Simulation summary

Calculations on Al on the Si sublattice at the Σ5 (210)[001] symmetric tilt GB of NiSi2 with the fluorite structure (optimal segregation site, A = 1.30 nm² per solute atom) with r2SCAN yield a shortest Al-Ni distance from the solute of 2.39 Å, a shortest Al-Si distance from the solute of 2.56 Å, a Bader charge of the Al solute of 2.13 e and a Voronoi volume of the Al solute of 14.7 Å³.

Calculations on the decomposition of *RhCl(PF3)2 to *RhCl(PF3) and *PF3 on C2H5-modified Rh(111) (C2H5 coverage 5.1 nm⁻²) (1.57 nm² of surface per periodic cell) with harmonic transition-state theory on RPBE//rev-vdW-DF2 (remark: may be too fast, as any rise to the separated fragments isn't counted) yield a log10 of the reaction probability per collision from the gas (300 °C, if the layer doesn't block it) of -19.4.

Calculations on an isolated Be⁰–Hg⁰ atom pair (pair energy minus the sum of the isolated-atom energies, lowest state found) with scalar-relativistic MP2 (remark: not checked against measurements) yield an interaction energy (0.15 Å apart) of 9239.5 eV, an interaction energy (0.2 Å apart) of 5121.6 eV, an interaction energy (0.3 Å apart) of 2090.7 eV, an interaction energy (0.35 Å apart) of 1431.4 eV, an interaction energy (0.4 Å apart) of 1005.1 eV and an interaction energy (0.45 Å apart) of 724.6 eV.

With r2SCAN + T-matrix and Boltzmann transport, we obtain for Fe in an interstitial position in beta-silicon carbide (q = +2, n_def = 1 × 10²⁰ cm⁻³, no scattering by free carriers) (remark: this method missed its lab check on dopants that give free carriers; the defect's scattering is probably a little low; may not be converged in the phonon mesh) a lattice thermal conductivity at 200 K of 378 W/(m K), a lattice thermal conductivity at 400 K of 198 W/(m K) and a lattice thermal conductivity at 600 K of 139 W/(m K).